Computed values

1. Ti (#194), Ti-site In at the energy barrier top for 1/3[-12-10] shear on (10-10): PBEsol on r2SCAN geometries (remark: not checked against measurements) segregation energy (on the site nearest the fault plane, negative if bound) -0.087 eV, segregation energy (on the lowest site near the fault, negative if bound) -0.158 eV